| Compound | Symmetry | Case | Theory | Remark | Result |
|---|---|---|---|---|---|
| Sc-Nb-Pd compound ScNbPd6 | P4/mmm, tetragonal | neutral point defect Nb_Sc, 32-atom cell, from the pure elements | DFT (r2SCAN) | - | E_f 3.0 eV |
| Ti-Co compound TiCo | Pnma, orthorhombic | (100) surface, 13.0 Å film | hybrid DFT (HSE06) | doubtful: it includes the strain energy of another functional's geometry | surface energy γ 2.5 J m⁻² |
| Pd-Sn compound Pd5Sn | C2/m, monoclinic | point defect In_Pd (site 3 of 3), 1 in 30 | DFT (r2SCAN) | - | density of states within about 0.4 eV of the Fermi energy 0.582 states/eV per atom |
| Co4NiAl5 | P4/mmm | (110) surface, 4.0 Å film | DFT (r2SCAN) | - | density of states within about 0.2 eV of the Fermi energy 0.920 states/eV per atom |
| lead cadmium sulfide Pb2CdS3 | Imm2, orthorhombic | (100) surface, 8.4 Å film | DFT (PBEsol) | - | electron affinity (EA) 3.6 eV |
| CuTiGeSi | P4/nmm, tetragonal | neutral point defect Si_Cu, 32-atom cell | DFT (r2SCAN) | - | average displacement of first-nearest-neighbor atoms away from the defect site 0.021 angstrom; max. displacement of host atoms 0.131 angstrom |
| ordered In0.875Ga0.125P | Cm, monoclinic | point defect Ge_P (site 5 of 8), 1 in 16 | SevenNet-l3i5 (machine-learned potential) | - | substitution energy E_sub 0.7 eV |
| La-Pd-Al compound La2Pd6Al | R-3m, rhombohedral | (0001) surface, 5.8 Å film | HLE17 | - | work function 4.4 eV |
| rubidium mercury bromide RbHgBr3 | C2/m, monoclinic | (001) surface, 15.3 Å film | DFT (r2SCAN) | - | electron affinity (EA) 3.9 eV |
| Al2Ga3P2As3 | C2, monoclinic | - | DFT (r2SCAN) | - | lattice constant a 12.49 angstrom; unit cell dimension b 5.588 angstrom; unit-cell parameter c 8.830 angstrom; β (conventional cell) 135.0 degrees |
| ZnVO3 | P-1 | - | DFT (PBEsol) | - | Hill-averaged shear modulus GH 24.71 GPa; E_Hill 64.86 GPa; maximum atom-resolved spin moment 0.770 μB; Poisson's ratio (Voigt–Reuss–Hill average) 0.312; polycrystalline longitudinal sound velocity 4.763 km s⁻¹; speed of sound (shear waves, polycrystal) 2.489 km s⁻¹ |
| calcium magnesium sulfide CaMg2S3 | P-3m1, trigonal | neutral point defect Vac_Ca, 24-atom cell | DFT (r2SCAN) | doubtful: the moment doesn't fit the electron count, so bands are partly filled on this k-mesh | total magnetization of the cell 1.864 μB; maximum atom-resolved spin moment 0.198 μB |
| cesium gold arsenide Cs5AuAs2 | R-3m, rhombohedral | - | DFT (r2SCAN) | - | volume per atom 40 Å³/atom |
| VNi2Te3 | P21/m | neutral Te-on-Ni antisite (8-fold site), 24-atom cell, from the pure elements | rVV10 | - | E_f 2.3 eV |
| RuSrP2O8 | C2/m, monoclinic | point defect Ge_P, 1 in 6 | DFT-LDA | doubtful: the moment doesn't fit the electron count, so bands are partly filled on this k-mesh | total magnetization of the cell 6.81 μB; maximum atom-resolved spin moment 1.476 μB |
| La4CoPd | P2/m | - | WC | - | density of states within about 0.4 eV of the Fermi energy 1.087 states/eV per atom |